LAK on r2SCAN geometries gives wurtzite-phase CdSe (P6_3mc) with an Al concentration of 2.4×10²⁰ cm⁻³ (1.39% of the Cd sites) (neutral dopant repeated periodically, cell clamped at the dopant-free r2SCAN+rVV10 lattice, SO coupling ignored) (remark: the same calculation in HSE06 missed its lab check) a Burstein–Moss shift ΔE_BM (undoped host, rigid bands, same electron concentration) of 0.829 eV, an optical effective mass of the undoped host in the rigid-band approximation at the same electron concentration of 0.269 m_e and an unscreened free-carrier plasma energy from rigid filling of the undoped host's conduction bands to the same electron concentration of 1.12 eV.
LAK on r2SCAN geometries predicts that rhombohedral (R3m) InGaZnO₄ in which 6.25% of the Zn is replaced by W ([W] = 7.7×10²⁰ cm⁻³) (Ga and Zn in different layers, q = 0 dopant with periodic images, r2SCAN lattice of the undoped host, site point group 3m, no SOC) (remark: the same calculation in HSE06 missed its lab check) has a Burstein–Moss shift ΔE_BM (undoped host, rigid bands, same electron concentration) of 1.409 eV, an optical effective mass of the undoped host in the rigid-band approximation at the same electron concentration of 0.497 m_e and an unscreened free-carrier plasma energy from rigid filling of the undoped host's conduction bands to the same electron concentration of 2.06 eV.